Compound	Space group	Functional	Result
Ru2SiO7	P2_1	r2SCAN+rVV10	cell volume per atom 12 Å3/atom
silicon monoselenide	R-3m	r2SCAN+rVV10	crystal density 4.23 g cm⁻³; E_hull (compound itself excluded from the hull) 162 meV atom⁻¹; atomisation energy per atom 3.98 eV/atom; density of states at the Fermi level 0.10 per eV per atom
NiCu3Au4	P4/mmm	DFT-r2SCAN	total magnetic moment per atom 0.0 μ_B/atom
FePd2Al4	R-3m	DFT-r2SCAN	calculated electronic band gap 0.0 eV